formula & theory & remark & result \\
\hline
interface of BiInO3 with Bi0.5La0.5ScO3 on BiInO3(001) & a dielectric-dependent hybrid with spin–orbit coupling & - & VBO (BiInO3 relative to Bi0.5La0.5ScO3) 0.166 eV; calculated bandgap of BiInO3 3.432 eV; calculated bandgap of Bi0.5La0.5ScO3 3.854 eV \\
interface of Al0.8125In0.1875As with Sn0.125Ge0.875 on Ge(110) & HSE06 with spin–orbit coupling & - & VBO (Al0.8125In0.1875As relative to Sn0.125Ge0.875) -1.239 eV; calculated bandgap of Al0.8125In0.1875As 1.777 eV; calculated bandgap of Sn0.125Ge0.875 0.266 eV \\
interface of Ga0.8125In0.1875P with Ge on Ge(110) & HSE06 with spin–orbit coupling & - & VBO (Ga0.8125In0.1875P relative to Ge) -0.930 eV; calculated bandgap of Ga0.8125In0.1875P 1.915 eV; calculated bandgap of Ge 0.716 eV \\
interface of β-AlGa0.75In0.25O3 with β-Al1.25In0.5Ga0.25O3 on β-Ga2O3(−201) & a dielectric-dependent hybrid with spin–orbit coupling & this method failed a lab check: barrier for holes & VBO (β-AlGa0.75In0.25O3 relative to β-Al1.25In0.5Ga0.25O3) -0.176 eV \\
interface of β-Al0.25In0.5Ga1.25O3 with β-Ga1.75In0.25O3 on β-Al0.25In0.5Ga1.25O3(010) & a dielectric-dependent hybrid with spin–orbit coupling & this method failed a lab check: barrier for holes & VBO (β-Al0.25In0.5Ga1.25O3 relative to β-Ga1.75In0.25O3) 0.103 eV \\
interface of Al0.5Ga0.5As0.625Sb0.375 with MgS0.3125Se0.4375Te0.25 on InP(110) & HSE06 with spin–orbit coupling & - & VBO (Al0.5Ga0.5As0.625Sb0.375 relative to MgS0.3125Se0.4375Te0.25) 1.480 eV; calculated bandgap of Al0.5Ga0.5As0.625Sb0.375 1.338 eV; calculated bandgap of MgS0.3125Se0.4375Te0.25 2.936 eV \\
K0.5Na0.5Ta0.25Nb0.75O3/LaScO3 on Ba0.5Ca0.5SnO3(001) & a dielectric-dependent hybrid with spin–orbit coupling & - & VBO (K0.5Na0.5Ta0.25Nb0.75O3 relative to LaScO3) 0.212 eV; calculated bandgap of K0.5Na0.5Ta0.25Nb0.75O3 2.987 eV; calculated bandgap of LaScO3 6.177 eV \\
interface of ZnTe0.8125Se0.1875 with Ga0.8125In0.1875Sb on GaSb(110) & HSE06 with spin–orbit coupling & - & VBO (ZnTe0.8125Se0.1875 relative to Ga0.8125In0.1875Sb) -0.918 eV; calculated bandgap of ZnTe0.8125Se0.1875 1.675 eV; calculated bandgap of Ga0.8125In0.1875Sb 0.452 eV \\